formula, case, method, remark, result
hydroxyl-terminated wurtzite ZnO(0001) with bridging OH at a surface density of 5.6 nm⁻², "surface O atom (bonded to H and Zn, and to Si of the adsorbate; donating an H bond to O; 0.6 Å above the adsorbate-free surface's top heavy atom) beside intact adsorbed SiF4, surface coverage 0.92 nm⁻²", r2SCAN on r2SCAN+rVV10 geometries, the slab has an unscreened polarization field; a bond of the surface opens, "ground-state QTAIM charge of O -1.46 e; QTAIM charge of O in the presence of the core hole, including the hole's charge -0.94 e"
bare Ag(111), "ordered monolayer of the thiol C6HF5S (R-SH → RS* + ½ H2, R = pentafluorophenyl)", r2SCAN+rVV10 on rev-vdW-DF2 geometries, this kind of calculation missed its lab check; without the metal adatoms that real thiolates bind, "packing density with the lowest energy per molecule among 2.78, 3.47 and 3.97 3.47 molecules/nm²"
H_i in a-Ga-Zn-O (Ga:Zn = 1:2), -, HSE06 (relaxed in HSE06), "a learned potential made the glass; the activation energy is too high, to judge by measurements", "standard deviation among samples of the long-range migration barrier measured from the deepest site, charge +1 0.15 eV"
F-43m AlSb containing 5.4×10²⁰ cm⁻³ of Ge_Sb defects (3.12% of Sb sites), "periodic dopant array, charge state q = 0, cell fixed to the undoped r2SCAN+rVV10 lattice, no SOC", TASK on r2SCAN geometries, not checked against measurements, free-hole-to-acceptor ratio p/NA 1
amorphous 3:1:1 indium-gallium-zinc oxide, "In atom (bonded to 5 O; to 6 O without the defect; 2.84 Å from the defect) at an O vacancy holding one H (charge -1; as H on metal; the missing O was bonded to 2 In and 2 Zn; nearest metals Zn at 1.7 Å, Zn at 1.9 Å, In at 2.4 Å, Zn at 2.5 Å and Ga at 3.2 Å)", HSE06 on r2SCAN geometries, "such values missed their lab check, which had only other elements; a learned potential made the glass; it may ionize in a larger cell; metals trap two of the electrons, and in HSE06 such forms are almost never as stable as charge +1; includes a lasting rearrangement of the glass", ¹¹⁵In quadrupolar coupling constant C_Q -99 MHz
amorphous indium-gallium oxide (3:1 In:Ga), "O atom (bonded to 3 In; 3.63 Å from the defect) at interstitial H (charge +1; as a hydroxyl; nearest metals In at 2.7 Å, In at 2.7 Å, In at 2.8 Å, In at 2.9 Å and In at 3.0 Å)", r2SCAN meta-GGA, "not checked against measurements; a learned potential made the glass; includes a lasting rearrangement of the glass; without the cell's charged background, about 0.2 eV higher per unit of positive charge; with the core hole its sign may differ", initial-state contribution to the O 1s binding energy shift from the average over O atoms in the defect-free film -0.10 eV; defect-induced initial-state shift in the O 1s binding energy of the same atom -0.06 eV
"bond-breaking step HCHO* → HCO* + H* on fluorine-precovered molybdenum (110), 10.7 F nm⁻²", surface cell area 1.12 nm², r2SCAN+rVV10//rev-vdW-DF2, "the same calculation in rev-vdW-DF2 missed its lab check on clean surfaces' barriers; the layer has a lower arrangement that the search missed; the layer rearranges into a higher form than its reference, and a lower one may exist; any barrier to entering the layer is left out", saddle-point energy with respect to the gaseous reactant -1.84 eV
"unsaturated bond on a Si atom bonded to three other Si atoms, close to the interface of Al₂O₃ on Si(001)", "0.5 Å into the Si from interface 2, the lower (001) face of Si against Al2O3, total charge 0, reaction: Si• + NH3 → Si-NH2 + H", r2SCAN+rVV10, one path at one site in one model; the bonds that change differ from those named; the end is hardly a minimum; the products have a lower arrangement; not checked against measurements, relative energy of the final state (zero: separated neutral dangling bond and NH₃ gas molecule) 0.27 eV